Compound & Space group & System & Theory & Remark & Result \\
\hline
low-density a-InGaZnO$_{4}$ (ρ = 5.24 g/cm³) & - & O atom (bonded to 2 In and 1 Zn at 1.95 to 2.07 Å), defect-free quenched configuration #1 & LAK on r²SCAN geometries & such values missed their lab check; a learned potential made the glass & ¹⁷O QCC (C_Q) 4.66 MHz \\
cleavage of the Si–O bond by HF in water for the Si(OH)$_{3}$-OSi(OSiH$_{3}$)$_{3}$ cluster model of SiO$_{2}$ & - & microsolvated by 3 extra waters, 1 mol/L etchant, associative route & ωB97M-V/SMD//B3LYP-D4 & this method missed its lab check & free energy of activation ΔG$_{act}$ (25 °C, max. rise from reactants or any prior minimum) 59.5 kJ/mol; decadic logarithm of the Eyring–Polanyi rate per bond in s⁻¹ at 25 °C with etchant at 1 mol dm⁻³ 2.4; common logarithm of the per-bond second-order rate constant k$_{2}$ in L mol⁻¹ s⁻¹ (Eyring theory, 25 °C, infinite dilution) 2.4 \\
CuAl2 & I4/mcm & free-standing 1.35 nm diameter [001] nanowire, 48 atoms per repeat, as Al32Cu16 & r2SCAN & partly reconstructed from the ideal cut & average relaxation-induced bond strain with respect to the ideal as-cut geometry -0.8 %; maximum internuclear distance across the wire 12.6 Å \\
α-cristobalite SiO2(101) with 4.9 single silanols per nm² & - & reaction O-HfCl3* + OH → O-HfCl2(OH)* + Cl (ligand's substitution by a radical; following O-H* + HfCl4 → O-HfCl3* + HCl; the grafted Hf is bonded to one O and one OH of the surface), 1.63 nm² cell & transition-state theory on r²SCAN+rVV10 & not checked against measurements; a lower path may exist; an electron probably moves on adsorption; the products lie above the transition state; the saddle may be that of another motion; the surface has already gained unpaired spins & log10 of the rate constant in s⁻¹ from the adsorbed state at 100 °C 3.8; log10 of the rate constant in s⁻¹ from the adsorbed state at 200 °C 5.5; log10 of the rate constant in s⁻¹ from the adsorbed state at 300 °C 6.6; log10 of the rate constant in s⁻¹ from the adsorbed state at 400 °C 7.4 \\
substitutional nitrogen impurity (N_O) in amorphous In-Ga-Zn-O of composition In:Ga:Zn = 5:1:6 & - & O site with Zn nearest neighbors at 1.91, 1.93, 1.94 and 1.98 Å before doping, E$_{C}$ − E$_{F}$ = 0, energies referred to ½N$_{2}$ and ½O$_{2}$ & DD-PBE0 & a learned potential made the glass; not checked against measurements, and a related check on crystals missed; a single hole may be bound too weakly; one site in one model & E$_{form}$, charge state 0 5.07 eV \\
interstitial H at the metastable form of the coincidence interface of NiAl(110) with N-terminated wurtzite AlN(000-1) & - & solute coverage 1 atom per 0.93 nm², 8:11 coincidence cell, 12.4° rotation, AlN strained 3.7% and -2.7% & RPBE & not checked against measurements; an idealized interface, with no sites tried inside the AlN; the clean interface may be only metastable & segregation energy at the most stable site, relative to an interstitial site in bulk NiAl (negative = favourable) -0.70 eV \\
ZB GaN containing 25% calcium and 25% hafnium (cation basis) & - & relaxed lattice parameters and positions (zero stress), one Ga$_{24}$Ca$_{12}$Hf$_{12}$N$_{48}$ SQS, no configurational averaging & r²SCAN+rVV10 & not checked against measurements & ΔE relative to wurtzite 106.9 meV per formula unit \\
the aqueous cleavage of the Ga-O bond of Ga(OH)2(H2O)-OZn(OH)(H2O)2 (a cluster model of an oxide of In, Ga, Zn or Sn, such as IGZO or ITO) by water & - & 3 further explicit waters, in pure water, hydrolysis & PBE0-D3(BJ)/SMD//B3LYP-D4 & this method missed its lab check; the change with temperature is unreliable; the metal has fewer neighbors than in many solids, so may react far more easily than its film; the metal may hold too few waters; ωB97M-V's barriers on metals are below measured ones; forms with a further bridge, which can be much lower, were left out & log10 of the Eyring rate constant per bond (s⁻¹) in pure water at 80 °C 5.4; log10 of the Eyring rate constant per bond (s⁻¹) in pure water at 160 °C 5.1 \\
polar dissociation of an isolated RuH(CO)$_{4}$ molecule to Ru(CO)$_{4}$⁺ and H⁻ by electron impact & - & - & r²SCAN-D4//ωB97X-D3(BJ) & not checked against measurements & reaction threshold energy from thermochemistry at 0 K 9.39 eV \\
adsorbed N(CH$_{3}$)$_{2}$ on Sc–Si-terminated ScSi(010) (lattice constants ordered c < a < b) & - & - & rev-vdW-DF2 & this method missed its lab check & reaction energy to form it from the gases CH$_{4}$, NH$_{3}$ and H$_{2}$ 0.72 eV \\
formation of Si(NH$_{2}$)$_{3}$(OP(O)(OH)$_{2}$) and SiH$_{3}$(OH) from Si(NH$_{2}$)$_{3}$(OSiH$_{3}$) and H$_{3}$PO$_{4}$ in water & - & un-ionized molecules at 1 M in pure water, without explicit solvation & r²SCAN-D4/SMD//B3LYP-D4 & checked against only a few measurements & Δ$_{r}$G(25 °C) -31.1 kJ/mol \\
the gas-phase dissociative ionization e⁻ + Zr(NMe2)2(OH) → Zr(NMe2)2 + OH⁺ + 2 e⁻ & - & - & r²SCAN-D4//ωB97X-D3(BJ) & not checked against measurements; a ground state's spin is unsure & reaction threshold energy from thermochemistry at 0 K 18.51 eV \\
gas-phase DEA reaction AlCl(OH2) + e⁻ → Al(OH2) + Cl⁻ & - & - & ωB97M-V//ωB97X-D3(BJ) & not checked against measurements; a structure keeps a stray imaginary mode & reaction threshold energy from thermochemistry at 0 K 1.72 eV \\
a-In–Ga–Zn–O with cation ratio In:Ga:Zn = 1:3:2 & - & O atom (bonded to 2 In and 1 Ga; 2.78 Å from the defect) at an O vacancy holding one H (charge +1; as H on metal; the missing O was bonded to 1 In, 1 Ga and 1 Zn; nearest metals Zn at 1.7 Å, Ga at 2.0 Å, In at 2.6 Å, Ga at 3.1 Å and Ga at 3.2 Å) & LAK on r²SCAN geometries & such values missed their lab check; a learned potential made the glass & ¹⁷O QCC (C_Q) 5.30 MHz \\
otherwise hydrogen-terminated Si(001) 2x1 surface whose outermost substrate layer is Ge & - & reaction AsHC(CH3)3* → AsH2* + CH2C(CH3)2(g) (β-hydride elimination; the group's β H atom goes to the As atom that bore the alkyl) at the two atoms of one dimer (Ge-AsHC(CH3)3 and Ge-H), A = 2.36 nm² per surface cell & r²SCAN+rVV10 & a structure isn't fully relaxed & ΔZPE‡ -0.16 eV \\
metathesis reaction AlH(CH$_{3}$)$_{2}$ + Zn(C$_{2}$H$_{5}$)$_{2}$ → AlH(C$_{2}$H$_{5}$)(CH$_{3}$) + Zn(C$_{2}$H$_{5}$)(CH$_{3}$) in the gas phase & - & - & PBE0-D3(BJ)//ωB97X-D3(BJ) & not checked against measurements & 298 K reaction enthalpy -2.6 kJ/mol \\